DFT results

Q: What does DFT (PBEsol) give for a (11-20)-oriented surface of trigonal Ge3SSeTe in P3m1, #156 (film thickness 9.9 Å)?
A: The surface formation energy is 0.35 J m⁻².

Q: What does GFN1-xTB (tight binding) give for triclinic Ge3Si12P in P1, #1 (two widely spaced dopants)?
A: The pair association energy (negative favors association) is -0.034 eV.

Task: estimate the rev-vdW-DF2 result for a (0 0 1)-oriented surface of rock-salt TiN in Fm-3m, #225 (film thickness 6.3 Å).
Answer: density of states N(E) averaged over approximately E_F ± 0.2 eV 0.403 states/eV per atom

Task: estimate the DFT (PBEsol) result for a (1 0 0)-oriented surface of tetragonal TiMoN in I-4m2, #119 (film thickness 4.2 Å).
Answer: density of states N(E) averaged over approximately E_F ± 0.2 eV 0.810 states/eV per atom

Task: estimate the HSE06@PBE result for a sheet of Sn2SSe in Amm2 (2 layers) (remark: doubtful).
Answer: ionization potential 4.40 eV

Q: What does PBE0@PBE give for a (1 0 0)-oriented surface of orthorhombic ordered AlSe0.5S0.5 in Pmn2_1, #31 (film thickness 11.2 Å)?
A: The ionization potential is 6.08 eV.

Task: estimate the DFT (PBE) result for P substituting for O (next to 2 Al) in YAlO3 in R3 (8.33% P).
Answer: computed largest gap near E_F 2.424 eV and computed E_LUMO − E_HOMO 0.350 eV

Q: What does DFT (PBEsol) give for a (1 1 0)-oriented surface of tetragonal ordered PbS0.5Se0.5 in P4/mmm, #123 (film thickness 12.0 Å)?
A: The conduction band minimum below the vacuum level is 3.45 eV.

Task: estimate the HSE06@PBE result for the (010) surface of SrSnS3 in Pnma (7.7 Å film).
Answer: conduction band minimum below the vacuum level 4.16 eV

Task: estimate the HSE06@PBE result for monoclinic ordered In0.5Ga0.5Se0.5Te0.5 in Cm, #8.
Answer: computed minimum direct band gap 0.836 eV

Q: What does DFT (PBE) give for a Cd substitutional on Al (CdAl) in monoclinic ordered Sc0.5Al0.5N in C2/m, #12 (+1% (11-20) biaxial strain ({110} of the parent cubic lattice), 25% Cd-doped)?
A: The a-axis length is 5.349 Å, the unit cell dimension b is 3.152 Å, the c-axis length is 5.300 Å, the average bond length at the dopant site (6 nearest neighbors) is 2.259 Å and the change in cell volume per atom is 3.580 %.

Task: estimate the PET-OMAD-S (machine-learned potential) result for a (1 1 1)-oriented surface of NaTl-type LiZn (film thickness 7.0 Å).
Answer: surface formation energy 0.75 J m⁻²